Computed values

crystal & space group & system & theory & remark & result \\
\hline
TiSi & Pnma & 0.2 at.% excess Si & PBEsol + dilute-defect thermodynamics & the same calculation in r2SCAN missed its lab check on diffusion in compounds & effective activation energy of Si vacancy diffusion along the c axis at 300 °C (formation + migration) 6.88 eV; effective activation energy of Ti vacancy diffusion along the c axis at 300 °C (formation + migration) 4.26 eV; Q$_{2V}$,eff (∥ c, 300 °C), E$_{f}$,2V + E$_{m}$,2V 5.87 eV; effective diffusion activation energy, interstitial Si, c direction, 300 °C, including formation and migration contributions 4.10 eV \\
Pd$_{2}$Si & P$\bar{6}$2m & Si excess of 0.2 at.% & RPBE + dilute-defect thermodynamics & the same calculation in r2SCAN missed its lab check on diffusion in compounds; a lower path may exist; the crystal distorts easily, so it may depend on the cell & effective activation energy for Si-vacancy-mediated diffusion in the basal plane at 300 °C (formation + migration) 3.65 eV; E$_{a}$ = E$_{f}$ + E$_{m}$ for diffusion in the ab plane mediated by Si antisite-vacancy pairs at 300 °C, effective value 2.14 eV; effective activation energy for Si interstitial-mediated diffusion in the basal plane at 300 °C (formation + migration) 2.88 eV \\
Pt$_{2}$Si & I4/mmm & Si excess of 0.2 at.% & RPBE + dilute-defect thermodynamics & the same calculation in r2SCAN missed its lab check on diffusion in compounds; a lower path may exist & effective activation energy of Si vacancy diffusion along the c axis at 300 °C (formation + migration) 6.21 eV; Q$_{eff}$ ∥ c (300 °C, Pt antisite-vacancy pair, formation + migration) 10.26 eV; Q$_{eff}$ ∥ c (300 °C, Si antisite-vacancy pair, formation + migration) 0.96 eV; Q$_{2V}$,eff (∥ c, 300 °C), E$_{f}$,2V + E$_{m}$,2V 4.17 eV; effective diffusion activation energy, interstitial Si, c direction, 300 °C, including formation and migration contributions 2.45 eV \\
HfSi2 & Cmcm & 0.2 at.% excess Hf & PBEsol + dilute-defect thermodynamics & the same calculation in r2SCAN missed its lab check on diffusion in compounds & effective activation energy of Si vacancy diffusion along the c axis at 300 °C (formation + migration) 0.35 eV; Q$_{eff}$ ∥ c (300 °C, Hf antisite-vacancy pair, formation + migration) 1.88 eV; effective diffusion activation energy, interstitial Si, c direction, 300 °C, including formation and migration contributions 5.18 eV \\
NbSi2 & P6222 & 0.2 at.% excess Si & RPBE + dilute-defect thermodynamics & the same calculation in r2SCAN missed its lab check on diffusion in compounds & effective activation energy for Si-vacancy-mediated diffusion in the basal plane at 300 °C (formation + migration) 3.69 eV; effective activation energy for Si interstitial-mediated diffusion in the basal plane at 300 °C (formation + migration) 2.68 eV \\
TiSi$_{2}$ & Cmcm & Si excess of 0.2 at.% & r2SCAN + dilute-defect thermodynamics & this method missed its lab check on diffusion in compounds & effective activation energy of Si vacancy diffusion along the c axis at 300 °C (formation + migration) 1.63 eV; effective diffusion activation energy, interstitial Si, c direction, 300 °C, including formation and migration contributions 4.83 eV \\
Ni$_{2}$Si & Pnma & Si excess of 0.2 at.% & RPBE + dilute-defect thermodynamics & the same calculation in r2SCAN missed its lab check on diffusion in compounds; a lower path may exist & total effective barrier to diffusion via V_Si in the a direction at 300 °C, formation and migration included 4.35 eV; E$_{a}$ = E$_{f}$ + E$_{m}$ for diffusion along [100] mediated by Ni antisite-vacancy pairs at 300 °C, effective value 7.60 eV; effective activation energy for divacancy-mediated diffusion along the a axis at 300 °C (formation + migration) 3.26 eV \\
LaSi$_{2}$ & I4$_{1}$/amd & Si excess of 0.2 at.% & r2SCAN + dilute-defect thermodynamics & this method missed its lab check on diffusion in compounds & effective activation energy of Si vacancy diffusion along the c axis at 300 °C (formation + migration) 1.79 eV; Q$_{eff}$ ∥ c (300 °C, La antisite-vacancy pair, formation + migration) 8.72 eV \\
RhSi & Pnma & Si excess of 0.2 at.% & PBEsol + dilute-defect thermodynamics & the same calculation in r2SCAN missed its lab check on diffusion in compounds & effective Arrhenius activation energy at 300 °C for vacancy-mechanism diffusion along [010] via V_Si, vacancy formation included 4.64 eV; effective Arrhenius activation energy at 300 °C for interstitial diffusion of Rh along [010], defect formation included 5.53 eV; effective Arrhenius activation energy at 300 °C for interstitial diffusion of Si along [010], defect formation included 1.96 eV \\
NiSi & Pnma & Ni excess of 0.2 at.% & PBEsol + dilute-defect thermodynamics & the same calculation in r2SCAN missed its lab check on diffusion in compounds & effective activation energy of Si vacancy diffusion along the c axis at 300 °C (formation + migration) 2.30 eV; effective diffusion activation energy, interstitial Ni, c direction, 300 °C, including formation and migration contributions 2.43 eV; effective diffusion activation energy, interstitial Si, c direction, 300 °C, including formation and migration contributions 4.86 eV \\
Ti5Si3 & P63/mcm & 0.2 at.% excess Ti & PBEsol + dilute-defect thermodynamics & the same calculation in r2SCAN missed its lab check on diffusion in compounds & effective activation energy of Si vacancy diffusion along the c axis at 300 °C (formation + migration) 3.44 eV; effective activation energy of Ti vacancy diffusion along the c axis at 300 °C (formation + migration) 4.98 eV; Q$_{eff}$ ∥ c (300 °C, Ti antisite-vacancy pair, formation + migration) 3.20 eV; Q$_{2V}$,eff (∥ c, 300 °C), E$_{f}$,2V + E$_{m}$,2V 5.13 eV; effective diffusion activation energy, interstitial Si, c direction, 300 °C, including formation and migration contributions 4.85 eV; effective diffusion activation energy, interstitial Ti, c direction, 300 °C, including formation and migration contributions 2.51 eV \\
ZrSi2 & Cmcm & 0.2 at.% excess Zr & PBEsol + dilute-defect thermodynamics & the same calculation in r2SCAN missed its lab check on diffusion in compounds & total effective barrier to diffusion via V_Si in the a direction at 300 °C, formation and migration included 1.39 eV; apparent activation energy of a-axis diffusion by the Si interstitial mechanism at 300 °C, including defect formation and migration 4.89 eV \\